Hf2 Pd1 Sb3 (space group P$\bar{4}$m2) | DFT-r2SCAN | enthalpy of formation -0.54 eV/atom
C1 N2 Nb3 (space group Cm) | DFT-r2SCAN | enthalpy of formation -1.00 eV/atom
Cd3 Mg1 S1 Te3 (space group Cm) | PET-MAD-S 1.6 (machine-learned potential) | enthalpy of formation -0.78 eV/atom
Pt1 S6 Se1 Te1 (space group Cm) | rVV10 | enthalpy of formation -0.10 eV/atom